Computed values

Task: estimate the revTPSS result for Ti3MoN2 (titanium molybdenum nitride) [Imm2] (remark: doubtful: the average over energy may be far from the value at the Fermi level itself, and can even change the other way).
Answer: average DOS within approximately ±0.2 eV of the Fermi level 0.710 states/eV per atom